Calculated properties

TASK run on O vacancy with 2 H added, near the interface between amorphous HfO₂ and the amorphous SiO₂ beneath it (model 2), 1.0 Å into the amorphous HfO2 from interface 1 (remark: one site in one model; the passivant doesn't stay bonded at the defect; a nearby site is lower; a lower state of another sort isn't counted; the same calculation in HSE06 missed its lab check) finished: +4/+2 trap level above the valence band edge of amorphous HfO₂ = 2.40 eV
DFT-HSE06 run on defect complex of an oxygen vacancy and an added hydrogen atom near the a-HfO₂/a-Al₂O₃ heterointerface, 0.1 Å into the amorphous Al2O3 from interface 1 (remark: one site in one model; the glass itself may hold the carrier; this method missed its lab check) finished: +1/-1 trap level above the valence band edge of amorphous HfO₂ = 5.04 eV